Calculated properties

RbIn4As3S2 (P-4m2) | G0W0 with spin-orbit coupling | calculated band gap: 1.07 eV
Na2HfGeO5 (P212121) | HSE | calculated band gap: 5.04 eV
LaAu3O6 (P21/m) | HSE | calculated band gap: 3.12 eV
Zn30OTe24S5 (C2) | HSEsol | calculated band gap: 1.38 eV